Calculated properties

With r²SCAN, we obtain for orthorhombic NbMn2B4 (Immm, #71) a DOS(E_F) of 0.25 per eV per atom.

With r²SCAN, we obtain for tetragonal La2Ag2In (P4/mbm, #127) an unscreened Drude plasma energy of 3.35 eV, a minimum unscreened plasma energy over polarizations of 3.03 eV, a lowest plasmon energy of 7.02 eV, a plasmonic figure of merit −ε′/ε″ at 633 nm of 0.18, a solar absorptance of an opaque sample of 42 % and a luminous transmittance T_lum for a 10 nm thin film of 32 %.

Calculations on triclinic C9H9N3O4 (P-1, #2) with r²SCAN+rVV10 yield a ⟨V_Bader⟩(C) of 8.0 Å^3, a ⟨V_Bader⟩(H) of 5.9 Å^3, a ⟨V_Bader⟩(O) of 15.6 Å^3 and a ⟨V_Bader⟩(N) of 15.0 Å^3.

Calculations on C8H7ClFNO (Cc) with r²SCAN+rVV10 yield a pressure derivative of the band gap of -77.7 meV/GPa, a theoretical V(dE_g/dV) of 1.01 eV, a theoretical rate of change of the minimum vertical gap with the natural logarithm of volume of 0.72 eV and a bulk modulus of 13.1 GPa.